Calculated properties

## Ag2HgSnS2Se2 (space group P1)
r2SCAN results
volume: 26.4 Å³ per atom

## Pd2Te3 (space group R-3m), neutral Te vacancy (6-fold site), 35-atom cell, Pd-rich
mBEEF results
remark: doubtful: it includes the strain energy of another functional's geometry
formation energy: 0.73 eV

## Fr4K2I3Cl3 (space group P-3m1)
SG4 results
elastic constant C33: 16.22 GPa
elastic constant C44: 8.18 GPa
energy of mixing from Fr2KI3 and Fr2KCl3 in the P-3m1 structure: 11.96 meV/atom
Poisson's ratio (Hill average): 0.297
longitudinal speed of sound in a polycrystal: 1.992 km/s
transverse speed of sound in a polycrystal: 1.070 km/s

## zirconium germanide (Zr2Ge) (space group P31m)
PBEsol results
density of states within about 0.4 eV of the Fermi level: 0.785 states/eV per atom